Computed values

| Formula | System | Theory | Remark | Nearest-neighbour O_ads–Ir_surf distance [angstrom] | d_max(C-H) within the adsorbate [angstrom] | C–O bond distance in the adsorbate [angstrom] | O–H bond distance in the adsorbate [angstrom] |
|---|---|---|---|---|---|---|---|
| CH3OH adsorbed on Ir(111) precovered with 7.8 Cl per nm² | 1.03 nm² cell | rev-vdW-DF2 | the layer rearranges into a higher form than its reference, and a lower one may exist; the search may have missed a lower arrangement of the layer | 2.14 | 1.10 | 1.44 | 1.00 |